PBE predicts that monoclinic Nb2TaC3 [P2/m] has a density of states N(E) averaged over approximately EF ± 0.4 eV of 0.347 states/eV per atom.
PBE gives the neutral V_Cu defect in tetragonal CuCaF4 [I4/mcm] (24-atom cell) a net magnetic moment of the simulation cell (spin only) of 1 μ_B and a maximum atom-resolved spin moment of 0.415 μ_B.
PBEsol gives tetragonal Al2CoIr [P4/mmm] a unit-cell edge length a of 2.923 Å and a unit-cell parameter c of 5.789 Å.
PBE predicts that the neutral V_Ta defect in monoclinic NbTaO5 [Pm] (28-atom cell, from the pure elements) has a ΔEf of 16.78 eV.
optB88-vdW predicts that Sb substituting for Te (next to 3 Pt) in HfPtSe2Te2 [P3m1] (1 in 8) has a density of states N(E) averaged over approximately EF ± 0.4 eV of 0.286 states/eV per atom.
WC gives orthorhombic magnesium metasilicate [Imm2] a ΔHf of -2.69 eV per atom. Experimentally, MgSiO3 (enstatite, Pbca) has a formation enthalpy of -1549 kJ/mol (298 K).
PBEsol gives the (11-20) surface of TaP [P-6m2] (6.6 Å film) (remark: doubtful) a density of states N(E) averaged over approximately EF ± 0.2 eV of 0.355 states/eV per atom.
r²SCAN gives the (11-20) trigonal Al2GaPAs2 surface [P3m1] (7.9 Å film) an electron affinity χ of 4.19 eV.
r²SCAN predicts that Pb substituting for In (next to 1 As and 3 Sb) in In2AlAsSb2 [P3m1] (under +2% of biaxial strain in the (0001) plane (on the ordered crystal's own axes), 1 in 8) (remark: doubtful: it includes the strain energy of another functional's geometry) has a substitution energy E_sub of 1.14 eV.
r2SCAN+D3(BJ) gives rhombohedral K2SeBr3Cl3 [R-3m] an average volume per atom of 28.7 Å³ per atom.
PBE gives the (10-10) surface of hcp Co [P63/mmc] (8.6 Å film) a density of states N(E) averaged over approximately EF ± 0.2 eV of 0.981 states/eV per atom, a spin polarisation of the electronic states near the Fermi level of -69.76 % and a maximum atom-resolved spin moment of 1.796 μ_B.
PBEsol+D3 gives the neutral V_Zn defect (site 5 of 5) in monoclinic ordered ZnS0.2Se0.8 [Cm] (30-atom cell, from the pure elements) a ΔEf of 2.87 eV.